First-principles data

Q: What does DFT-PBEsol give for Ag3CuBr4 (Pm-3m, #221)?
A: The bulk modulus is 55 GPa.

As measured, NaBr (Fm-3m) has a bulk modulus of 19.9 GPa (NaCl structure, 298 K, adiabatic).
Q: What does DFT-PBEsol give for rock-salt NaBr (Fm-3m)?
A: The bulk modulus is 21 GPa.

In the lab, SrO (Fm-3m) shows a bulk modulus of 91 GPa (halite, 298 K, isothermal).
Q: What does DFT (LDA) give for rock-salt SrO (Fm-3m, #225)?
A: The bulk modulus is 105 GPa.

Task: estimate the DFT-r2SCAN result for Mo3Nb2 (R-3m, #166).
Answer: bulk modulus 232 GPa

Task: estimate the PET-OMAD-S (machine-learned potential) result for NbTaW2 (P4/mmm).
Answer: bulk modulus 224 GPa

Task: estimate the MACE-MPA-0 (machine-learned potential) result for ScLa3N (Pm-3m, #221).
Answer: bulk modulus 49 GPa

Q: What does DFT-PBEsol give for AlGa2N3 (P3m1, #156) (+3% (0001) biaxial strain)?
A: The bulk modulus is 156 GPa.

Experimentally, SiO2 (amorphous, fused silica) has a bulk modulus of 36.6 GPa.
Q: What does PET-OMAD-S (machine-learned potential) give for beta-cristobalite SiO2 (I-42d, #122)?
A: The bulk modulus is 22 GPa.